compound & space group & system & method & remark & result \\
\hline
BiSF & - & O_S center in a sheet, 14.3% O substitution & hybrid DFT (HSE06) & - & height between the outermost atoms 2.610 Å; mean distance from the doped site to its 3 nearest neighbours 2.263 Å; change in area per atom -1.794 % \\
YHBrI & - & neutral Va_Br center in a sheet, simulation box of 36 atoms & hybrid DFT (HSE06) & - & height between the outermost atoms 4.090 Å; mean outward shift of the defect site's first shell of neighbours -0.033 Å; largest shift of a host atom 0.091 Å \\
B2S2O9 & C2 & sheet, 3 layers & HSE06+D3 & doubtful: the cell may not be fully relaxed & height between the outermost atoms 24.40 Å; mean spacing of the layers 8.629 Å \\
Al3B5N5P3 & Cm & sheet, 2 layers & r2SCAN+D3(BJ) & doubtful: the cell may not be fully relaxed & height between the outermost atoms 19.82 Å; mean spacing of the layers 11.42 Å \\
AmOBr & - & Y substituting for Am in a sheet, 12.5% Y & DFT-PBEsol & - & height between the outermost atoms 5.640 Å; mean distance from the doped site to its 4 nearest neighbours 2.222 Å; change in area per atom -0.253 % \\
gallium monoselenide (GaSe) & - & neutral Va_Ga center in a sheet, simulation box of 36 atoms & DFT (r2SCAN) & - & height between the outermost atoms 4.777 Å; mean outward shift of the defect site's first shell of neighbours -0.604 Å; largest shift of a host atom 1.183 Å \\